DFT results

Sn$_{2}$Si$_{4}$C$_{5}$Ge in Pm, #6 / GGA-PBEsol / DOS within ~0.4 eV of E$_{F}$: 0.100 states/eV per atom
Pb2CGe in R3m, N substituting for C, 1 in 7 / GGA-PBE / DOS within ~0.4 eV of E$_{F}$: 0.349 states/eV per atom
Bi$_{2}$Pd (100) in I4/mmm, #139, 8.4 Å film / GGA-PBE / electron work function: 4.21 eV
InGa2Al2P5 in Pm / PBE+D3(BJ) (remark: doubtful: it includes the strain energy of another functional's geometry) / mixing enthalpy with respect to Cm Ga$_{3}$Al$_{2}$P$_{5}$ and Cm In$_{3}$Al$_{2}$P$_{5}$: 7.119 meV/atom